Calculated properties

compound	symmetry	functional	heat of formation [eV per atom]	lab value
NaCrF4	P21/c	r2SCAN+U	-3.07	-
LaAs2P3	P21/m	r2SCAN+rVV10	-0.61	-
NaAl12	I4/mmm	r²SCAN	0.06	-
HfSeS	P3m1	r2SCAN+rVV10	-1.67	-
SrB4Se7	Pmn21	r²SCAN	-0.53	-
InSe3	P1	r²SCAN	-0.38	-
Ba7HgAl16O32	P1	r²SCAN	-3.20	-
AgCd2AlTe4	I-42m	r2SCAN+rVV10	-0.46	-
weberite-type Ba2U2O7	-	HSE06	-3.51	Ba2U2O7 (phase not stated): formation enthalpy = -3.5239 eV/atom (298.15 K, solution calorimetry)
GdWSi	P4/nmm	r²SCAN	-0.46	-
Hf4BN2	C2/m	r²SCAN	-1.33	-
Ti7VN8	Fm-3m	r²SCAN	-1.86	-
Sn2Se3	P-3m1	r2SCAN+rVV10	-0.43	-
Ba7SnNb4V4O24	C2	HSE06	-2.87	-
Ta3W13	Amm2	r²SCAN	-0.07	-
Na3SnF7	Cm	r2SCAN+rVV10	-2.94	-